Simulation summary

[rev-vdW-DF2] single F atom adsorbed on a free-standing 2H-MoS2 monolayer at +2% biaxial strain (remark: not checked against measurements): binding energy of the free neutral atom to the sheet (positive if bound) = 1.76 eV
[r2SCAN+rVV10] single Ni atom adsorbed on a free-standing 2H-WS2 monolayer at +4% biaxial strain (remark: not checked against measurements): binding energy of the free neutral atom to the sheet (positive if bound) = 3.14 eV
[HSE06 hybrid DFT] adatom of H on free-standing monolayer ZrNCl (β) (remark: depends on the cell's size; the same atoms are lower as another defect; not checked against measurements): binding energy of the free neutral atom to the sheet (positive if bound) = 0.00 eV
[r2SCAN+rVV10] Au adatom on a freestanding MoSi2N4 monolayer (remark: not checked against measurements): binding energy of the free neutral atom to the sheet (positive if bound) = 0.60 eV
[r2SCAN+rVV10] an adatom of N on free-standing monolayer 1T-HfSe2 (remark: the same atoms are lower as another defect; not checked against measurements): binding energy of the free neutral atom to the sheet (positive if bound) = 1.66 eV
[rev-vdW-DF2] single F atom adsorbed on a suspended 2H-WTe2 monolayer (remark: a carrier spreads over the cell; its spin or shape changed in this method; not checked against measurements): binding energy of the free neutral atom to the sheet (positive if bound) = 2.61 eV
[r2SCAN+rVV10] single-atom Cl adsorbate on free-standing monolayer 2H-WSe2 at −2% biaxial strain (remark: not checked against measurements): binding energy of the free neutral atom to the sheet (positive if bound) = 0.98 eV
[r2SCAN+rVV10] adsorbed S atom (S_ad) on free-standing monolayer 1T-PtSe2 (remark: depends on the cell's size; not checked against measurements): binding energy of the free neutral atom to the sheet (positive if bound) = 2.54 eV